Calculated properties

HSE06-D3(BJ)//r²SCAN+rVV10 run on otherwise H-covered Ge(001)-2×1, reaction B(C2H5)2* → BH(C2H5)* + C2H4(g) (β-hydride elimination; the group's β H atom goes to the B atom that bore the alkyl) at the two atoms of one dimer (Ge-B(C2H5)2 and Ge-H), 2.56 nm² cell (remark: not checked against measurements; a lower path may exist; no saddle was found) finished: activation energy = 1.78 eV
r²SCAN+rVV10 run on Si0.5Ge0.5(100)-2×1 with one F saturating the dangling bond of each dimer atom, etch step (*Ge)(*Si)(*SiF)GeF + HF(g) → (*Ge)(*SiF)GeF2 + *SiH (HF breaking the Ge-Si back bond), at the Ge that starts bonded to F at 1.75, Si at 2.40, Si at 2.47 and Ge at 2.44 Å, whose 2.40 Å bond breaks, 1.22 nm² cell (remark: this method missed its lab check on barriers; one random arrangement of the alloy) finished: E(TS) − E(adsorbed reactants) = 1.83 eV, E(TS) − E(separated reactants) = 1.23 eV, reverse activation energy = 1.28 eV
rev-vdW-DF2//r²SCAN+rVV10 run on clean Si(001)-2×1, strained by −3.0% in its plane, reaction Ga (second layer) + Si (top layer) → Ga (top layer) + Si (second layer) (direct exchange between the top two layers; the two bonded atoms swap places directly, with no adatom or vacancy to help), 2.22 nm² cell (remark: not checked against measurements; the reference surface relaxed to a lower form) finished: activation energy = 0.72 eV
r²SCAN+rVV10 run on α-cristobalite SiO2(101) with 4.9 single silanols per nm², reaction O-GaMe2* + O3 → O-GaMe(OOOMe)* (oxidant's insertion; following O-H* + GaMe3 → O-GaMe2* + CH4; the grafted Ga is bonded to one O and one OH of the surface), 1.63 nm² cell (remark: not checked against measurements; a higher saddle may lie on the way; a lower path may exist; one determinant describes ozone poorly; the saddle covers only a later part of the step; the saddle may be that of another motion) finished: E_act, measured from the start of the reaction coordinate = 0.02 eV, apparent activation energy (TS relative to the separated reactants) = -0.73 eV
r²SCAN+rVV10 run on bare RuO2(110), reaction Ti(NMe2)4 → Ti(NMe2)3* + NMe2* (dissociative adsorption), 1.18 nm² cell (remark: this method missed its lab check on barriers; no saddle was found; r2SCAN+rVV10's magnetism here may be an artefact; the barrier from the intact adsorbed state is unknown) finished: E_act, measured from the start of the reaction coordinate = 0.00 eV
rev-vdW-DF2//r²SCAN+rVV10 run on hydroxylated rutile SnO2(110) with 4.7 terminal and 4.7 bridging OH groups per nm², reaction O-InCl2* + H2O → O-InCl(OH)* + HCl (co-reactant's ligand exchange; following O-H* + InCl3 → O-InCl2* + HCl; the grafted In is bonded to one O and one OH of the surface), 1.29 nm² cell (remark: r2SCAN+rVV10 missed its lab check on barriers; sensitive to the slab's thickness) finished: surface reaction barrier from the adsorbed reactant, E_act = 1.06 eV, apparent activation energy (TS relative to the separated reactants) = 0.22 eV, activation energy of the reverse reaction starting from the adsorbed products = 0.04 eV
rev-vdW-DF2 on r²SCAN+rVV10 geometries run on vitreous TiSi2O6, reaction Si-O + NH3 → Si-NH2 + H-O of one molecule with one Si-O bond, at one 1.6 Å bond picked as typical, with the attacked Si bonded to 4 O, and the leaving O to 1 Si and 2 Ti at angles of 100° and 151° to the bond (remark: barely checked against measurements; a learned potential made the glass; other bonds change too; probably about 0.2 eV too low, to judge by coupled cluster on molecules; the search is unsure in glasses with a metal; includes the molecule's move from another atom, where it may react more easily; the attacked bond doesn't fully break) finished: E_TS − E(lowest state of the molecule beside the bond) = 1.95 eV
rev-vdW-DF2//r²SCAN+rVV10 run on fluorinated wz-ZnO(10-10), 11.9 F nm⁻², ligand transfer F* + Htfac → tfac* + HF (tfac = trifluoroacetylacetonate), which hands tfac to a top Zn atom (originally bonded to 4 F and 1 O), 1.34 nm² cell (remark: r2SCAN+rVV10 missed its lab check on barriers; a higher saddle may lie on the way; the barrier may be largely the molecule's release from another site; the surface is metastable, as it has a lower form) finished: forward activation barrier starting from the adsorbed reactant = 0.46 eV, energy of the transition state relative to the isolated reactants = -0.23 eV, E_a,rev (from the adsorbed products) = 0.23 eV, overall activation energy with desorption included, taken as the largest climb from any state to a later one = 0.55 eV
HSE06-D3(BJ)//r²SCAN+rVV10 run on hydroxylated anatase TiO2(001) (4.7 terminal OH nm⁻²), reaction O-H* + TiCp(OMe)3 → O-Ti(C5H5)(OMe)2* + MeOH (first ligand exchange), 1.28 nm² cell (remark: r2SCAN+rVV10 missed its lab check on barriers; a higher saddle may lie on the way; a lower path may exist) finished: surface reaction barrier from the adsorbed reactant, E_act = 0.57 eV, apparent activation energy (TS relative to the separated reactants) = -0.75 eV, activation energy of the reverse reaction starting from the adsorbed products = 0.30 eV, overall reaction barrier, maximum energy rise from any state to a subsequent state, including product desorption = 0.57 eV
r²SCAN+rVV10 run on slab of AlN(10-10) with one OH adsorbed at each top-layer Al site and one H at each top-layer N site, etch step *Al + *NH + HF(g) + HF(g) → *Al-F + *NH-H + HF(g) (HF splitting its H-F bond over Al and NH, with a second HF as the proton's relay), 0.93 nm² cell (remark: not checked against measurements; a higher saddle may lie on the way; other bonds change too; the saddle covers only a later part of the step; the surface is metastable, as it has a lower form) finished: E(TS) − E(adsorbed reactants) = 0.77 eV, E(TS) − E(separated reactants) = -0.85 eV, effective barrier (largest energy rise from an earlier to a later state along the pathway, including desorption) = 1.44 eV
HSE06-D3(BJ)//r²SCAN+rVV10 run on hydroxylated (0001) surface of hexagonal La2O3 with 10.0 OH groups per nm², reaction OH* + tBuOH → OtBu* + H2O (surface group's replacement), 1.20 nm² cell (remark: not checked against measurements; no saddle was found; the barrier may be largely the molecule's release from another site; the product isn't quite the equation's) finished: surface reaction barrier from the adsorbed reactant, E_act = 1.11 eV
r²SCAN+rVV10 run on 5-coordinated surface site of GaF3 (01-12), ligand transfer F* + SiCl4 → Cl* + SiFCl3, which hands Cl to a top Ga atom (originally bonded to 5 F; already with 2 Cl in place of as many F), 2.01 nm² cell (remark: this method missed its lab check on barriers; a higher saddle may lie on the way; other bonds change too) finished: E_a (relative to an intermediate) = 0.59 eV, energy of the transition state relative to the isolated reactants = -0.18 eV, E_a,rev (from the adsorbed products) = 0.83 eV, overall activation energy with desorption included, taken as the largest climb from any state to a later one = 0.59 eV
RPBE//r²SCAN+rVV10 run on hydroxylated HfO2(-111) of the monoclinic phase, with 2.3 terminal and 2.3 bridging OH groups per nm², reaction O-H* + SiH2(NHtBu)2 → O-SiH2(NHtBu)* + tBuNH2 (first ligand exchange), 1.31 nm² cell (remark: r2SCAN+rVV10 missed its lab check on barriers; a more strongly bound state lies off this path; the gas binds more strongly elsewhere, from where a barrier would be higher; the saddle may be that of another motion) finished: energy barrier, largest rise from a minimum to a saddle point = 0.94 eV
r²SCAN+rVV10 run on H-covered Si(110) with one adatom bound to each topmost Si, etch step (*Si)(*SiH)2Si(OH) + HF(g) → (*SiH)2SiF(OH) + *SiH (HF breaking the Si-Si back bond), 1.25 nm² cell (remark: this method missed its lab check on barriers) finished: E(TS) − E(adsorbed reactants) = 1.98 eV, E(TS) − E(separated reactants) = 1.53 eV, reverse activation energy = 2.49 eV
PBE0-D3(BJ) on r²SCAN+rVV10 geometries run on vitreous Si2N2O, reaction Si-N + CH3OH → Si-OCH3 + H-N of one molecule with one Si-N bond, at the bond with the lowest transition state found (remark: barely checked against measurements; a learned potential made the glass; probably about 0.2 eV too low, to judge by coupled cluster on molecules; the attacked bond doesn't fully break; includes the molecule's move from another atom, where it may react more easily) finished: E_TS − E(lowest state of the molecule beside the bond) = 1.07 eV
HSE06-D3(BJ)//r²SCAN+rVV10 with a CCSD(T) cluster correction run on β-Si3N4(0001) with respective NH2 and NH surface densities of 6.0 and 6.0 nm⁻², reaction N-H* + SiH2(NMe2)2 → N-SiH2(NMe2)* + HNMe2 (first ligand exchange), 1.50 nm² cell (remark: r2SCAN+rVV10 missed its lab check on barriers; a higher saddle may lie on the way) finished: E(TS) − E(adsorbed reactants) = 1.28 eV, ΔE‡ relative to separated reactants = 0.70 eV, E_a,rev (from adsorbed products) = 1.41 eV, effective barrier with desorption included (largest climb from any state to a later one along the reaction path) = 1.28 eV